Calculated properties

## Si occupying Mo sites at the (211) twin boundary of C11b MoSi2, one antisite atom per 0.85 nm²
PBEsol results
remark: not checked against measurements
embrittling potency per antisite atom in the Rice-Wang model, in the sign convention negative = embrittler and positive = cohesion enhancer, for the most stable site on either fracture surface: -2.18 eV

## Ta3B4 (space group #71), r2SCAN structure, axes a < b < c
PBEsol results
v_F (Fermi-surface average): 7.72 ×10⁵ m/s

## single interstitial Cu atom in a-Hf41Si11N48, relaxed from the largest voids, mean over sites
PBEsol on r²SCAN geometries results
remark: not checked against measurements; a learned potential made the glass
formation energy with μ_Cu = E(bulk Cu): 0.48 eV

## surface reaction between Al(CH3)3Cl* and MoO2Cl* giving Al(CH3)2Cl* and MoO2(CH3)Cl* on molybdenum (321)
RPBE//rev-vdW-DF2 results
remark: this method puts whole depositions too far uphill
ΔE of reaction with adsorbates at infinite separation: -0.60 eV

## amorphous SiO2 surface bearing 4.1 OH groups per nm², reaction [C5H12O2Si]H* + RuO4 → [C5H12O2Si]ORuO2(OH)* at a full inhibitor layer of trimethoxy(propyl)silane (bound by Si(nPr)(OMe)3 + H* → SiC5H13O2* + CH4O; 2.8 per nm²), less one molecule per cell,, 1.45 nm² cell, gas at 10 Pa
transition-state theory on rev-vdW-DF2//r²SCAN+rVV10 results
remark: not checked against measurements; one patch of a glass that a learned potential made; the slab has a lower form; with estimated vibrations
base-10 logarithm of the per-site net rate in s⁻¹ at 150 °C, assuming no competing reactions: -3.9
base-10 logarithm of the per-site net rate in s⁻¹ at 250 °C, assuming no competing reactions: -3.2
base-10 logarithm of the per-site net rate in s⁻¹ at 350 °C, assuming no competing reactions: -2.7

## Si–O bond cleavage in the silicon oxynitride cluster model SiF3-OSi(NH2)3 by OH⁻ in aqueous solution, 3 further explicit waters, etchant at 1 mol/L, associative path
ωB97M-V/SMD//B3LYP-D4 results
remark: this method missed its lab check; in ωB97M-V/SMD it lies below a neighboring minimum, so is no barrier from that side
ΔG(separated reactants → TS2) at 25 °C with 2 H transfers in TS2: 15.4 kJ mol⁻¹
ΔG(isolated reactants → TS3) at 25 °C with the Si-O bond forming in TS3: -35.4 kJ mol⁻¹
ΔG‡ of TS4 (H transfer) measured from the separated reactants at 25 °C: -41.4 kJ mol⁻¹

## OH-terminated monoclinic HfO2(-111) (2.3 terminal and 2.3 bridging OH nm⁻²), reaction OH* + aniline → NHPh* + H2O, 1.31 nm² cell
ωB97M-V//r²SCAN+rVV10 results
remark: r2SCAN+rVV10 missed its lab check on barriers; a lower path may exist; an unconfirmed saddle
transition-state energy relative to the adsorbed state: 1.32 eV
apparent barrier (transition state vs. separated reactants): -0.50 eV

## reaction Ti(CH3CH(CH3)O)4* → Ti(CH3CH(CH3)O)3(CH3C(CH3)O)* + H* on Al-terminated Al3Ti(110) precovered with 5.9 CH3 per nm², 1.87 nm² cell
harmonic transition-state theory on r²SCAN+rVV10//rev-vdW-DF2 results
remark: the same calculation in rev-vdW-DF2 missed its lab check on clean surfaces' barriers; an adsorbed state may be short-lived; the barrier may be too low, as DFT didn't follow the whole path; may be too fast, as any rise to the separated fragments isn't counted
log10 of the rate constant of the forward reaction in s⁻¹ at 200 °C: -5.5
log10 of the rate constant of the forward reaction in s⁻¹ at 300 °C: -3.2
log10 of the rate constant of the forward reaction in s⁻¹ at 400 °C: -1.7

## gaseous furan
binary-encounter-Bethe (BEB) theory on Hartree-Fock orbitals with an ωB97M-V threshold results
remark: not checked against measurements
Maxwellian EII rate coefficient at kT_e = 2 eV: 3.1e-16 m³/s
Maxwellian EII rate coefficient at kT_e = 3 eV: 2.1e-15 m³/s
Maxwellian EII rate coefficient at kT_e = 5 eV: 1.2e-14 m³/s
Maxwellian EII rate coefficient at kT_e = 10 eV: 6.2e-14 m³/s

## rupture of the Si–N bond of Si(NH2)3-NHSiH3 (a model cluster for silicon nitride) by a water molecule with the aid of the F⁻ anion in aqueous solution, 3 further explicit waters, etchant at 1 mol/L, associative path
r²SCAN-D4/SMD//B3LYP-D4 results
remark: this method missed its lab check
G(product complex) − G(separated reactants) at 25 °C: -21.6 kJ mol⁻¹

## amorphous InGaZnO4, In atom (with a share of the trapped electrons; neighbours O at 2.11, 2.13, 2.27 and 2.56 Å; nearest metal In at 2.94 Å; 3.6 Å from the defect) at interstitial H (charge -1; as a hydroxyl; nearest metals Zn at 2.2 Å, Ga at 2.2 Å, Ga at 2.6 Å, Zn at 2.8 Å and In at 3.1 Å)
HSE06 on r²SCAN geometries results
remark: such values missed their lab check, which had only other elements; a learned potential made the glass; metals trap two of the electrons, and in HSE06 such forms are almost never as stable as charge +1; includes a lasting rearrangement of the glass
nuclear quadrupole interaction constant C_Q(¹¹⁵In): 338 MHz
asymmetry parameter of the nuclear quadrupole interaction: 0.39

## gaseous TaO(OH)2, name: dihydroxooxotantalum
ωB97X-D3(BJ) results
zero point energy (ZPE): 0.780 eV
lowest normal-mode frequency (harmonic): 61 cm^-1
harmonic wavenumber of the highest-frequency mode: 3959 cm^-1